Compound  Symmetry  System  Functional  Remark  Result
UPtGa5  P4/mmm  Al substituting for Ga (12-fold site), 10% Al  DFT-PBEsol  not the ground state  lattice parameter along the a axis 4.298 Å; lattice parameter c 6.712 Å; average distance from the dopant site to its 12 nearest neighbors 2.945 Å; relative variation of the volume per atom -0.009 %
(11-20) rhombohedral Al3Ag4 surface  R3m  7.3 Å thick film  DFT-r2SCAN  -  work function Φ 4.29 eV
NiCu2Zn3  P4/mmm  (110) surface, 5.6 Å film  DFT-r2SCAN  doubtful  DOS near E_F (about ±0.2 eV) 0.387 states/eV per atom
(100) monoclinic ZnRh2Y2 surface  C2/c  19.1 Å thick film  PET-OMat-S (machine-learned potential)  -  E_surf 1.18 J m-2
Ba5InSi2  Fmmm  Al substituting for In, 1 in 4  DFT-r2SCAN  -  DOS near E_F (about ±0.4 eV) 0.820 states/eV per atom
(111) Cu3Au-type Pt3Zr surface  -  6.9 Å thick film  EAM (force field)  -  E_surf 1.74 J m-2
Rh2Co  P-3m1  (10-10) surface, 4.6 Å film  DFT-PBEsol  -  DOS near E_F (about ±0.2 eV) 1.774 states/eV per atom; spin polarisation near the Fermi level -18.85 %; largest atomic spin magnetic moment 1.932 μ_B
(100) tetragonal Pt7MnSi2 surface  I4/mmm  3.9 Å thick film  HSE12s  not the ground state  total magnetic moment per atom 0.51 μ_B/atom
triclinic Pd8V2As  P-1  Au-on-Pd substitution (Au_Pd) (next to 1 As), substitution level 1/24  DFT-PBEsol  -  energy of substitution 0.51 eV
cubic FeMoV2  Fm-3m  Mn-on-Fe substitution (Mn_Fe), substitution level 1/8  SevenNet-0 (machine-learned potential)  -  energy of substitution -0.26 eV
(101) tetragonal GaNiZr4 surface  P4/mcc  8.2 Å thick film  DFT-r2SCAN  -  DOS near E_F (about ±0.2 eV) 1.030 states/eV per atom
cubic Li4Cl3Br  Pm-3m  Mg-on-Li substitution (MgLi) (next to 6 Cl), substitution level 1/32  DFT-r2SCAN  -  photon energy at which the absorption coefficient reaches 10 μm⁻¹ 7.322 eV; 589 nm reflectivity 9.905 %; refractive index n (λ = 589 nm) 1.897; extinction coefficient k at 589 nm 0.171; refractive index n (λ = 193 nm) 2.186; extinction coefficient k at 193 nm 0.049
trigonal Ag2LaSrGe2  P-3m1  neutral C interstitial (C_i), 24 atoms per supercell, pure elements as reference  PET-OMat-S (machine-learned potential)  -  ΔE_f 2.04 eV
monoclinic Sb4S2SeTe3  Cm  -  rVV10  -  theoretical E_g^dir 0.527 eV
tetragonal Pt3PdSr2Sb4  P-4m2  neutral Pd on the Sb site (PdSb) (site 3 of 3), 30 atoms per supercell, pure elements as reference  DFT (LDA)  doubtful: it includes the strain energy of another functional's geometry  ΔE_f 2.14 eV
(10-11) rhombohedral Ca4S3 surface  R-3m  10.2 Å thick film  DFT (LDA)  doubtful: it includes the strain energy of another functional's geometry  E_surf 1.10 J m-2
monoclinic Pt3VS3Se5  Cm  2D form, layer count 1  r2SCAN+D3(BJ)  -  largest atomic spin magnetic moment 1.262 μ_B
monoclinic CdClI  P2_1/m  2D form, 2-layer  PBEsol+D3  -  valence band maximum below the vacuum level 6.41 eV
rhombohedral Al3In2P3Sb2  R3m  Mg-on-In substitution (MgIn) (next to 1 P and 3 Sb), substitution level 1/8  r2SCAN+D3(BJ)-ATM  -  energy of substitution -0.71 eV
CuAu-ordered InCuS2  P-4m2  Re-on-In substitution (ReIn), substitution level 1/8  DFT-HSE06  doubtful: it includes the strain energy of another functional's geometry  energy of substitution 3.05 eV
rhombohedral VCr3InTe8  R3m  neutral Te-site vacancy (v_Te) (next to 3 Cr), supercell of 26 atoms  DFT-r2SCAN  -  DOS near E_F (about ±0.4 eV) 0.316 states/eV per atom; spin polarisation near the Fermi level 86.13 %; total spin magnetic moment of the cell 21.98 μ_B; largest atomic spin magnetic moment 3.539 μ_B
(11-20) rhombohedral TlLaSeTe surface  R3m  8.9 Å thick film  rSCAN  -  theoretical E_g^dir 2.180 eV
KLiRhF6  P312  (11-20) surface, 7.8 Å film  GAM  -  largest atomic spin magnetic moment 0.677 μ_B
tetragonal PdCa3Ba  I4mm  neutral Ca-site vacancy (VCa) (5-fold site), 25 atoms per supercell, pure elements as reference  WC  -  ΔE_f 0.83 eV
Ba3As2P  P-62m  neutral Ba vacancy (site 1 of 2), 36-atom cell  r2SCAN+D3(BJ)  -  total spin magnetic moment of the cell 2 μ_B; largest atomic spin magnetic moment 0.169 μ_B
monoclinic Cu2YLaS2Te2  Pc  -  optB88-vdW  -  hole effective mass (harmonic mean over directions) 0.334 m_e
cubic IrFeV6  Pm-3  -  DFT-r2SCAN  -  mean atomic volume 12.9 Å³/atom
orthorhombic Sn2Pb3SeTe4  Imm2  -  MACE-MPA-0 (machine-learned potential)  -  ΔE_f -0.40 eV per atom
(001) monoclinic Zn2Pt2Ti surface  C2/m  4.4 Å thick film  DFT-HSE06  -  theoretical band-gap energy 0.00 eV
Nb5Se2  I4/mmm  -  HSE06+D3(BJ)  doubtful: it includes the strain energy of another functional's geometry  ΔE_f -0.53 eV per atom
triclinic Sn4Cu5Au  P1  neutral Sn-site vacancy (VSn) (site 2 of 4), supercell of 30 atoms  DFT (LDA)  -  DOS near E_F (about ±0.4 eV) 0.347 states/eV per atom
AgCN4H4  P-1  neutral H interstitial, 40-atom cell  rVV10  -  theoretical max. energy gap near E_F 0.777 eV; theoretical energy separation between the highest filled and lowest empty states 0.777 eV